DFT results

[GFN1-xTB (tight binding)] WMo3S8 [#25], (010) in-plane biaxial strain of +3%, no out-of-plane cell relaxation (remark: doubtful: it relaxed to a cell whose proportions differ from the given one's by over 8%): E(ε) − E(0) = 19.10 meV/atom, avg. in-plane stress (+ = tension) = 5.481 GPa